DFT results

crystal & case & functional & remark & activation energy (E$_{act}$) [eV] \\
\hline
Ru(0001) (clean surface) & reaction C8H20NSi* → CH2* + C7H18NSi* at a full inhibitor layer of (tert-butyl)(dimethylamino)dimethylsilane (bound by SiMe2(tBu)(NMe2) → SiC8H20N* + ½ H2; 1.9 per nm²), surface cell area 1.57 nm² & r²SCAN+rVV10 & this method missed its lab check on layers' densities and losses; other bonds change too & 0.50 \\